First-principles data

When EuBiSb (space group Cmcm, orthorhombic) is calculated with r2SCAN+rVV10, the ρλ along the worst axis is 106 ×10⁻¹⁶ Ω m².
We ran r2SCAN on AgMn4S8 (space group F-43m, cubic) (remark: metallic, and in good metals electrons carry most of the heat) and found that its Pugh's ratio B/G is 2.59, its longitudinal sound velocity is 4.90 km s⁻¹, its S-wave velocity VS is 2.47 km s⁻¹, its Debye-averaged speed of sound is 2.77 km s⁻¹, its characteristic Debye temperature Θ is 309 K and its minimum phonon thermal conductivity is 0.77 W/(m·K).
When LiSr3RuO6 (space group R-3c) is calculated with r2SCAN, the average volume of lithium atoms by Bader partitioning is 3.5 Å3, the average volume of strontium atoms by Bader partitioning is 16.2 Å3, the average volume of ruthenium atoms by Bader partitioning is 9.6 Å3 and the average volume of oxygen atoms by Bader partitioning is 14.5 Å3.
When NiPdNbTe3 (space group P21/m) is calculated with r2SCAN+rVV10, the interband part of Im ε(ω) at a photon energy of 3 eV is 12 and the interband part of Im ε(ω) at a photon energy of 5 eV is 8.1.